First-principles data

amorphous mixed oxide of indium, gallium and zinc in the atomic proportions 3:2:1, O atom (bonded to 1 Ga and 2 Zn; 3.56 Å from the defect) at interstitial H (charge -1; as H on metal; nearest metals In at 1.8 Å, In at 1.9 Å, Zn at 3.0 Å, In at 3.2 Å and Ga at 3.2 Å)
functional: LAK on r2SCAN geometries
remark: such values missed their lab check; a learned potential made the glass; usually not the lowest form at this charge; includes a lasting rearrangement of the glass
¹⁷O quadrupole coupling C_Q (eQV_zz/h): 4.26 MHz

amorphous ternary oxide containing indium and gallium in a mole ratio of 1 to 5, O atom (bonded to 1 In and 2 Ga; 3.19 Å from the defect) at interstitial H (charge -1; as H on metal; nearest metals Ga at 1.5 Å, In at 2.5 Å, Ga at 2.8 Å, Ga at 2.9 Å and Ga at 3.2 Å)
functional: HSE06 on r2SCAN geometries
remark: such values missed their lab check; a learned potential made the glass; usually not the lowest form at this charge
¹⁷O quadrupole coupling C_Q (eQV_zz/h): 5.38 MHz